Calculated properties

With DFT-r2SCAN, we obtain for BaP₃ (space group C2/m) (+2% biaxial strain in the (100) plane) a volume of 25.5 A^3/atom.

With MS2, we obtain for AlYN₂ (space group P3m1) (remark: doubtful: it includes the strain energy of another functional's geometry) a formation energy per atom of -1.32 eV per atom.

With DFT-PBEsol, we obtain for CuAl2Se3I (space group Cm) a calculated lowest direct bandgap of 1.156 eV.

Calculations on Cd₄S₃Te (space group P3m1) with DFT-PBEsol yield a calculated bandgap energy of 0.00 eV.